Simulation summary

| Crystal | Space group | System | Functional | Remark | Result | observed |
|---|---|---|---|---|---|---|
| GeSi13 | P1 | neutral Ge-on-Si antisite (site 4 of 7), 42-atom cell, Ge-rich | HSE | doubtful: it includes the strain energy of another functional's geometry | ΔEf 0.04 eV | - |
| beta-NaFeO2-type MgSiN2 | - | Au_{Si}, 12.5% Au doping | HSE | - | calculated largest spacing between adjacent energy levels near the Fermi level 2.453 eV; calculated E_gap (HOMO-LUMO) 1.502 eV; net spin magnetization integrated over the cell 3 Bohr magnetons; highest spin magnetic moment among all atomic sites 0.742 Bohr magnetons | undoped MgSiN2 (Pna21): band gap = 5.6 eV (X-ray emission and absorption) |
| TiCoPtAl | I-4m2, no. 119 | - | LDA | doubtful: the average over energy may be far from the value at the Fermi level itself, and can even change the other way | near-Fermi-level density of states (DOS, window half-width ≈ 0.4 eV) 0.643 states/eV per atom | - |
| (1 0 0) Ta6CrRu surface | I4/mmm, no. 139 | 8.9-Å-thick slab | HSE | doubtful: it includes the strain energy of another functional's geometry | surface energy 3.00 J/m² | - |
| L10 CoNi | P4/mmm | (110) surface, 8.6 Å film | GGA-PBEsol | - | mean NN distance 2.393 Å; slab thickness between the outermost nuclei 6.800 Å; shortest interatomic contact 2.375 Å | - |
| Sc4SiS3 | I4/mmm | Se substituting for S (site 1 of 2), 1 in 12 | GGA-PBEsol | - | near-Fermi-level density of states (DOS, window half-width ≈ 0.4 eV) 0.367 states/eV per atom | - |
| YVO4 | I4_1/amd, no. 141 | Ba_{Y}, site fraction 1/6 | WC | doubtful: the moment doesn't fit the electron count, so bands are partly filled on this k-mesh | calculated largest spacing between adjacent energy levels near the Fermi level 2.767 eV; calculated E_gap (HOMO-LUMO) 0.000 eV | undoped YVO4 (I41/amd): band gap = 3.5 eV (host of activated phosphor) |
| In2Al3N5 | C2 | (100) surface, 10.9 Å film | GGA-PBEsol | - | electron affinity (EA) 3.56 eV | - |
| V3Se4 | C2/m, no. 12 | - | r²SCAN | not the ground state; doubtful: it relaxed to a cell whose proportions differ from the given one's by over 8% | magnetization M 1.00 Bohr magnetons per atom | - |
| AuIn3SnSb | Pmm2, no. 25 | Ga_{Sn}, site fraction 1/4 | r2SCAN+D3(BJ) | doubtful: it includes the strain energy of another functional's geometry | substitution energy -0.20 eV | - |
| SnPtS4 | P-3m1, no. 164 | As_{S} (site 1 of 4), site fraction 1/24 | r2SCAN+D3(BJ) | - | substitution energy 2.18 eV | - |
| Ba2SrB2O6 | C2/m | neutral Ba vacancy, 33-atom cell | HSE | - | calculated largest spacing between adjacent energy levels near the Fermi level 4.999 eV; calculated E_gap (HOMO-LUMO) 0.043 eV; net spin magnetization integrated over the cell 2 Bohr magnetons; highest spin magnetic moment among all atomic sites 0.271 Bohr magnetons | - |